formula & symmetry & case & method & remark & result \\
\hline
Ca2Ir2GaSi & P4mm & - & r2SCAN meta-GGA & - & a-axis length 4.199 Å; c-axis lattice parameter 6.927 Å \\
Rb₂NaRhBr₆ & - & (10-10)-oriented film, around 13 Å in thickness, indices relative to the ordered structure's axes, outermost Rb exchanged for Cs & r2SCAN meta-GGA & - & calculated minimum direct energy gap 1.894 eV \\
Zr3ON & R3c & - & MACE-MPA-0 (machine-learned potential) & - & formation enthalpy -1.80 eV per atom \\
Ba₃Nb₂SnO₉ & P-3m1 & - & WC & - & density of electronic states g(E) within roughly 0.4 eV on either side of the Fermi level 0.285 states/eV per atom \\
BaSrCaRuO₆ & F-43m & - & HSE06 hybrid DFT & not the ground state & density of electronic states g(E) within roughly 0.4 eV on either side of the Fermi level 0.291 states/eV per atom; spin polarization around the Fermi energy 99.51 %; maximum zone-centre phonon frequency ω_max of the modelled cell 817.2 cm-1; highest spin moment of any atom 1.288 μB \\
Hf₂VZn & P4/mmm & neutral Zn_Hf, 32-atom host supercell & r2SCAN meta-GGA & - & density of electronic states g(E) within roughly 0.4 eV on either side of the Fermi level 0.717 states/eV per atom; spin polarization around the Fermi energy -24.71 %; total spin moment ms of the cell 17.63 μB; highest spin moment of any atom 2.075 μB \\
V₂CrMn & P4/mmm & - & HSEsol & - & density of electronic states g(E) within roughly 0.4 eV on either side of the Fermi level 0.468 states/eV per atom \\
SrGeF & R-3m & - & HSE06 hybrid DFT & - & calculated minimum direct energy gap 1.106 eV \\
Pd5Ag4 & I4/mmm & (100) surface, 4.2 Å film & HSE06 hybrid DFT & - & E_vac − EF 4.38 eV \\
Ba₂ScPd₄Sb₃ & C222 & - & OFR2 & - & density of electronic states g(E) within roughly 0.4 eV on either side of the Fermi level 0.566 states/eV per atom \\
MnZn₂WO₆ & R3 & Cd_Mn, 1-in-4 replacement & r2SCAN meta-GGA & not the ground state & substitution energy 1.56 eV \\
CaCu6Si2 & P4/mmm & neutral Ca-on-Si antisite, 36-atom cell & HSE03 & - & density of electronic states g(E) within roughly 0.4 eV on either side of the Fermi level 0.279 states/eV per atom \\
NbCu₂ & P6/mmm & - & DFT (PBEsol) & - & C13 99.17 GPa; C33 371.5 GPa; C44 63.80 GPa; Voigt-Reuss-Hill Poisson ratio ν_VRH 0.290; polycrystalline longitudinal elastic wave velocity vl 5.784 km/s; vt (polycrystal) 3.146 km/s \\
Ca₂Pd₃Sb (10-10) surface & P6₃/mmc & 14.5 Å thick & DFT-LDA & - & E_vac − EF 2.61 eV \\
Ag₃In (100) surface & I4/mmm & 6.2 Å thick & v2-sregTM & - & E_vac − EF 4.18 eV \\
GeSi3C3Sn & Amm2 & - & HISS & - & density of electronic states g(E) within roughly 0.2 eV on either side of the Fermi level 0.050 states/eV per atom \\
V₇Cr (100) surface & I4/mmm & 8.3 Å thick & HSE06 hybrid DFT & doubtful: it includes the strain energy of another functional's geometry & specific surface energy 2.66 J m-2 \\
Ca4AuGa3 & Pmm2 & Ag substituting for Au, 1 in 4 & r2SCAN meta-GGA & - & substitution energy 1.11 eV \\
WMoS3Se & C2/m & - & SCAN+rVV10 & - & reciprocal of the direction-averaged inverse hole effective mass 0.791 mₑ \\
YRuP & P-62m & neutral V_Ru, 27 atoms per supercell, pure elements as reference & r2SCAN meta-GGA & - & formation energy E_f 0.82 eV \\
Ti₄TaRu₅ (110) surface & P4/mmm & 6.5 Å thick & AM05 & - & E_vac − EF 4.19 eV \\
SnSi₈C & P1 & neutral Snᵢ, 30 atoms per supercell, pure elements as reference & SOGGA & doubtful: it includes the strain energy of another functional's geometry & formation energy E_f 1.53 eV \\
NbIr₇ & Fm-3m & Ag_Ir (next to 12 Ir), 1-in-28 replacement & r2SCAN meta-GGA & doubtful & substitution energy 1.10 eV \\
CaAgRhH₆ & F-43m & In_Ca, 1-in-8 replacement & MACE-MPA-0 (machine-learned potential) & - & substitution energy 2.74 eV \\